| compound | case | functional | remark | result |
|---|---|---|---|---|
| Ni2Si(100) (δ phase, Ni termination) with Pt on one top-plane Ni site | indices refer to a cell with b < a < c | BEEF-vdW on rescaled rev-vdW-DF2 geometries | the same calculation in rev-vdW-DF2 missed its lab check on pure metals; the clean slab may be magnetic; run without spin, though it may be magnetic | Pt_Ni defect formation energy (μ_Pt from solid Pt, μ_Ni from ferromagnetic bulk Ni) -0.36 eV |
| surface reaction CHNH_ads → CH_ads + NH_ads over Co(0001) | - | r2SCAN+rVV10//rev-vdW-DF2 | the same calculation in rev-vdW-DF2 missed its lab check; the saddle has no imaginary mode on a rigid slab | activation energy from the adsorbed reactant 1.03 eV |
| amorphous In2O3 | O atom (bonded to 4 In; 3.49 Å from the defect) (the lower in coupling of 2 such) at interstitial H (charge +1; as a hydroxyl; nearest metals In at 2.4 Å, In at 2.4 Å, In at 2.8 Å, In at 2.9 Å and In at 3.3 Å) | HSE06 on r2SCAN geometries | such values missed their lab check; a learned potential made the glass; the sign means little, as η is near 1 | C_Q (e²qQ/h) of ¹⁷O -2.45 MHz |
| a-InGaZnO4 at a low density of 5.53 g/cm³ | O atom (bonded to 1 In, 1 Ga and 1 Zn; 3.31 Å from the defect) at an O vacancy (charge +2; the missing O was bonded to 3 Ga and 1 Zn; nearest metals Ga at 2.1 Å, Zn at 2.3 Å, Ga at 2.4 Å, Ga at 2.4 Å and Ga at 3.1 Å) | r2SCAN | not checked against measurements; a learned potential made the glass; without the cell's charged background, about 0.2 eV higher per unit of positive charge; with the core hole its sign may differ | initial-state contribution to the O 1s binding energy shift from the average over O atoms in the defect-free film 0.28 eV; ΔEB(O 1s, initial state) with respect to the same site in the defect-free cell 0.52 eV |
| gas-phase reaction Al(CH3CH(CH2)CH3)2(CH3O) → Al(CH3CH(CH2)CH3)(CH3O)(CH3) + CH3CHCH2 | - | CCSD(T)//PBE0-D3(BJ) | the same calculation in ωB97M-V missed its lab check on main-group barriers | ΔH‡ at 298 K for one step 164.4 kJ/mol |
| bare NiAl (110) substrate | surface Ni atom (bonded to 6 Al and 4 Ni, and to Si of the adsorbate; 0.1 Å below the adsorbate-free surface's top heavy atom) beside reacted SiMe2Cl2 (split into C2H6ClSi (on Al and Ni) and Cl (on Al and Ni)), at a coverage of 1.08/nm² | r2SCAN ΔSCF on r2SCAN+rVV10 geometries | its lab check passed, but had no case like this; other products may be lower | Ni 2p3/2 core-electron binding energy (CEBE) from EF on a scale anchored to one measured line 853.42 eV; Ni 2p3/2 core-level shift with respect to the substrate line 0.55 eV; initial-state component of the Ni 2p3/2 binding energy shift with respect to the substrate line 0.50 eV; core-hole screening contribution to the Ni 2p3/2 BE shift relative to the substrate signal 0.05 eV |
| MoHCp2 adsorbed on Si-terminated hexagonal MoSi2(10-11) | - | r2SCAN+rVV10//rev-vdW-DF2 | the same calculation in rev-vdW-DF2 missed its lab check; the surface itself rearranges | formation energy referenced to solid Mo and gas-phase CH4 and H2 10.94 eV |
| NH3 over Ru(0001) partly covered by a (2×2) O adlayer of one-quarter monolayer in hcp threefold hollows | non-dissociative adsorption, θ = 0.99 nm⁻² | rev-vdW-DF2 | - | shortest N-Ru bond length between adsorbate and surface 2.19 Å |